DFT results

[HISS] BaPd3Au2 (space group #191): density of states within about 0.2 eV of the Fermi level = 0.233 states/eV per atom
[PBEsol] Ta2RhPd (space group #123): density of states within about 0.2 eV of the Fermi level = 0.777 states/eV per atom, mean Fermi velocity = 4.899 10⁵ m/s, shear modulus (Hill average) = 91.55 GPa, Young's modulus (Hill average) = 244.0 GPa, elastic constant C11 = 418.3 GPa, elastic constant C12 = 126.9 GPa